First-principles data

DFT-PBEsol gives SrPbCu2As2 (space group P-3m1) (on the lattice of SrCaCu2As2) a density of states within about 0.2 eV of the Fermi level of 0.165 states/eV per atom.

SevenNet-l3i5 (machine-learned potential) gives SbTaO4 (space group Cmc2_1, No. 36) (remark: doubtful) a lowest optical phonon at the zone centre (negative if imaginary) of -73.63 cm⁻¹.

RS-DDH predicts that C26H10F4S4 (space group P2_1/c, No. 14) has a calculated band gap of 3.36 eV.

optB86b-vdW predicts that aluminium diboride (space group P6/mmm, No. 191) (+3% uniaxial strain along [11-20]) has a volume of 8.8 Å³/atom.

HISS gives ε-trinickel nitride (+3% biaxial strain in the (10-10) plane) a volume of 9.8 Å³/atom.

DFT-r2SCAN predicts that InScSe2 (space group P4/mmm) has a density of 5.597 g/cm³, a mean distance to the nearest neighbour of 2.858 Å, a lattice constant a of 4.042 Å, a lattice constant c of 5.771 Å and a mean distance from the Sc site to its 6 nearest neighbours of 2.867 Å.

PET-OMat-S (machine-learned potential) predicts that Ba2CoAgN2 (space group Pmmm, No. 47) has a volume of 20.8 Å³/atom.

HSE06+D3(BJ) predicts that TaSn3S8 (space group P-3m1, No. 164) (-1.5% biaxial strain in the (0001) plane, other dimensions held) has a calculated band gap of 0.00 eV.

DFT-HSE06 predicts that strontium aluminum niobate (space group P4/mmm, No. 123) has a volume of 12.0 Å³/atom.

DFT-r2SCAN predicts that Mn3GaVSe8 (space group R3m, No. 160) (+1% biaxial strain in the (0001) plane, other dimensions held) (remark: doubtful) has a density of states within about 0.4 eV of the Fermi level of 0.314 states/eV per atom, a spin polarisation near the Fermi level of 31.03 % and a largest spin moment on one atom of 3.046 μB.

DFT-PBEsol gives MoMnAs (space group P-43m, No. 215) (-0.75% uniaxial strain along [110]) a volume of 15.0 Å³/atom.

BEEF-vdW predicts that IrMn (space group P4/mmm, No. 123) (+1.5% biaxial strain in the (001) plane) has a density of states within about 0.4 eV of the Fermi level of 1.116 states/eV per atom, a largest spin moment on one atom of 2.710 μB, a magnetocrystalline anisotropy (positive for an easy axis) of 1.135 meV/atom, a magnetocrystalline anisotropy per volume (positive for an easy axis) of 13.29 MJ/m³, an orbital moment of the most magnetic element of 0.087 μB and an energy relative to the unstrained cell of 5.204 meV/atom.